cubic SnAgCs2Br6 (#225) was studied in r2SCAN+rVV10, where its ΔEf equals -1.3 eV/atom. Within r2SCAN, rhombohedral OsNa6O6 (#148) is found to have a ΔEf of -1.6 eV/atom. monoclinic AgSeS2 (#13) was studied in PBE, where its ΔEf equals 0.1 eV/atom. Within r2SCAN, LiNiIr2 (Imm2) is found to have a ΔEf of -0.1 eV/atom. Within r2SCAN, Sc5PtP (P3m1) is found to have a ΔEf of -0.7 eV/atom. tetragonal MgEu2LiH6 (#123) was studied in r2SCAN, where its ΔEf equals -0.5 eV/atom. YScSbF (I4/mmm) was studied in r2SCAN+rVV10, where its ΔEf equals -2.1 eV/atom. triclinic AuPbF8 (#1) was studied in r2SCAN, where its ΔEf equals -1.5 eV/atom. Within r2SCAN+rVV10, trigonal Mg3Li2C9Cl8 (#164) is found to have a ΔEf of -1.3 eV/atom. Ba4Bi2O (I4/mmm) was studied in r2SCAN, where its ΔEf equals -1.7 eV/atom. Within r2SCAN, tetragonal Fe3CoSe4 (#111) is found to have a ΔEf of -0.4 eV/atom. Within r2SCAN+U+rVV10, CsNiWCl6 (P3m1) is found to have a ΔEf of -1.3 eV/atom. Within r2SCAN, cubic AlAg2Sc (#225) is found to have a ΔEf of -0.3 eV/atom. tetragonal Sr2KClF4 (#99) was studied in r2SCAN, where its ΔEf equals -3.6 eV/atom. monoclinic HfCs2Te3 (#12) was studied in PBE, where its ΔEf equals -1.0 eV/atom. trigonal WVNaCl6 (#149) was studied in r2SCAN+U, where its ΔEf equals -1.5 eV/atom. Within vdW-DF3-opt2, SrI2 (Pnma) is found to have a ΔEf of -1.7 eV/atom. As measured, SrI2 (SrI2 type) has a formation enthalpy of -1.94 eV/atom. Within r2SCAN, monoclinic GaAuCd2O4 (#12) is found to have a ΔEf of -1.2 eV/atom. Within r2SCAN, K2BeF4 (Fd-3m) is found to have a ΔEf of -3.2 eV/atom. Within HSE06, tetragonal CoRbF4 (#123) is found to have a ΔEf of -2.5 eV/atom. VMnNi6 (P4/mmm) was studied in r2SCAN+rVV10, where its ΔEf equals -0.2 eV/atom. Within r2SCAN+U, monoclinic V2Na7F11 (#12) is found to have a ΔEf of -2.9 eV/atom. Within r2SCAN, CeCo4Ga (P-6m2) is found to have a ΔEf of -0.1 eV/atom. Within r2SCAN, orthorhombic lithium indium chloride (#69) is found to have a ΔEf of -1.8 eV/atom.